Compound  Space group  Method  Remark  ΔH_f [eV per atom]
tetragonal MgBeGeSiAs₄  I4̄, no. 82  WC  doubtful: it includes the strain energy of another functional's geometry  -0.2